Computed values

Within PBE0-D3(BJ)/SMD//B3LYP-D4, the reaction of the silicon oxynitride model cluster Si(OSiH3)2(NH2)-OSiH3 with HF and H3O⁺ in water to break the Si–O bond (3 further explicit waters, etchant at 1 mol/L, its parts already together, associative path) (remark: this method missed its lab check; in ωB97M-V/SMD it lies below a neighboring minimum, so is no barrier from that side) is found to have a Gibbs energy of the third transition state relative to the separated reactants (H transfer, 25 °C) of -12.5 kJ/mol.
Within ωB97M-V/C-PCM//B3LYP-D4, the aqueous cleavage of the Hf-O bond of Hf(OH)3-OHf(OH)3 (a cluster model of HfO2) by oxalic acid (3 further explicit waters, etchant at 1 mol/L, a path on which the metal first binds the new group) (remark: this method missed its lab check; no saddle was found, so a constrained structure stands in for it; includes the metal's uptake of water; the metal may hold too few waters; forms with a further bridge, which can be much lower, were left out) is found to have a Gibbs energy of the third transition state relative to the separated reactants (Hf-O breaks, 25 °C) of -96.4 kJ/mol.